DFT results

Formula  Space group  Case  Functional  Remark  Result
HfNb2N  P4/nmm  -  PET-OMAD-S (machine-learned potential)  -  lowest optical phonon at the zone centre (negative if imaginary) 64.16 cm⁻¹
CoAlCl6  C2/c  -  SCAN+rVV10  doubtful  electron effective mass 4.64 m_e
Pt2Te  P63/mmc  -  hybrid DFT (HSE06)  -  computed band gap 0.0 eV
Fe7Co5PdNi  P4mm  -  PET-OMat-S (machine-learned potential)  -  formation energy 0.0 eV/atom
Hf3Rh2PtAl3  P-62m  -  DFT (r2SCAN)  -  volume 17 Å³/atom
Ga6AlInAs7Sb  Cm  uniaxial strain ε = -1.5% along [001]  hybrid DFT (HSE06)  -  computed band gap 1.1 eV
PdAg2Sn4  C2/m  -  hybrid DFT (HSE06)  -  volume 22 Å³/atom
K3RhClF5  Cm  -  DFT-PBEsol  -  volume 21 Å³/atom